{"formula": "2H-NiBaO3", "case": "Ge-for-O substitution, 1 in 18", "xc": "PBEsol+U", "total magnetization of the cell [μB]": 4, "maximum spin magnetic moment on a single atom [μB]": 1.031}